Calculated properties

ZrCoAs [F-43m]; r²SCAN; E_above_hull 0.0 meV per atom; energy of cohesion 5.32 eV atom⁻¹; crystal density 7.65 g/cm^3
sodium strontium plutonium selenide (Na₂SrPuSe₄) [P2/m, no. 10]; r2SCAN+rVV10; electron effective mass m$_e$* along the b direction 2.4 m_0; electron effective mass along the c axis 2.6 m_0
triclinic BaFeBP$_2$O$_9$ [P-1]; r2SCAN+U; average net Bader charge per Ba atom 1.70 e; average net Bader charge per Fe atom 2.01 e; average net Bader charge per B atom 2.45 e; average net Bader charge per P atom 3.88 e; average net Bader charge per O atom -1.55 e
monoclinic Li$_2$ScPuSe$_4$ [P2/m]; r²SCAN; closest Sc–Se contact distance 2.73 Å; closest Li–Se contact distance 2.77 Å; closest Pu–Se contact distance 2.88 Å
monoclinic C$_6$H$_{10}$Br$_4$FeN$_2$ [P2$_1$/m]; r2SCAN+rVV10; density of states effective mass for electrons 6.8 m_0; effective conduction band density of states (300 K) 4.5e+20 cm⁻³; energy separation to the next conduction band of the same spin 0.00 eV; effective hole mass 23 m_0; effective hole mass for density of states calculations 12 m_0; effective valence band density of states (300 K) 1e+21 cm⁻³
Sc5RhAg4 [P4/mmm]; r²SCAN; rhodium electric field gradient (V$_{zz}$) -1.05 ×10²¹ V/m²; EFG asymmetry (Rh) 0.00
MnS2 [P21/c]; r²SCAN; energy separation between the two highest valence bands 0.00 eV
monoclinic Rb$_3$OF [C2/c]; r2SCAN+rVV10 shifted to the HSE06 gap; refractive index along the b axis at 589 nm 1.76; principal index of refraction at λ = 589 nm with vibration direction 15° from c 1.90; index of refraction at 589 nm along a principal axis tilted 23° from a 2.06